DFT results

r²SCAN predicts that monoclinic Sr3Cu2Si4 (C2/m) has a strontium 4d density of states at the Fermi energy per eV per strontium atom of 0.44, a copper 3d density of states at the Fermi energy per eV per copper atom of 0.15 and a silicon 3p density of states at the Fermi energy per eV per silicon atom of 0.42.